First-principles data

SnTeS<sub>4</sub> in C2/m, monoclinic, sheet, 5-layer; LDA (remark: doubtful: the cell may not be fully relaxed); calculated bandgap 0.53 eV